compound, symmetry, system, theory, remark, result
cubic Se, Pm-3m, -, DFT (LDA), doubtful: it includes the strain energy of another functional's geometry, total-energy difference E − E_P3221 36.80 meV/atom
tetragonal SrAg2Zn2, I4/mmm, -, DFT-PBEsol, -, formation energy from the elements -0.19 eV per atom
Ti2CN, R-3m, -, optB88-vdW, -, DOS near E_F (about ±0.2 eV) 0.323 states/eV per atom; ⟨v_F⟩ 6.110 10⁵ m/s
Ni6Au6Ga3Al, P-6m2, -, DFT-PBE, -, lattice parameter along the a axis 5.549 angstrom; cell parameter along the c axis 8.698 angstrom
tetragonal LaScN2, P4/mmm, -, DFT-PBE, -, V/N 15.5 Å3/atom
trigonal HfWAg2S4, P3m1, P = 1 GPa, MACE-MPA-0 (machine-learned potential), -, V/N 18.8 Å3/atom
orthorhombic CuAlBr4, Cmmm, -, PBE+D3(BJ), -, formation energy from the elements -0.90 eV per atom
Al2NP, P3m1, on the lattice of Ga2NP, DFT-PBEsol, -, mean nearest-neighbour distance 2.069 angstrom; mean radius of the first coordination shell around the aluminum site 2.154 angstrom
rhombohedral NaLiNb2O6, R3, +3% [0001] uniaxial strain, DFT-PBE, -, V/N 12.0 Å3/atom
SnSSe, P3m1, "+2.4% uniaxial strain along [1-100], other dimensions held", PBE+D3(BJ), doubtful, harmonic mean of the directional hole effective masses 0.676 m₀
hexagonal Al4SbPS3, P-6m2, -, DFT-PBEsol, -, V/N 20.5 Å3/atom
rhombohedral Ag2Ni3, R-3m, -, AM05, doubtful: it includes the strain energy of another functional's geometry, formation energy from the elements 0.24 eV per atom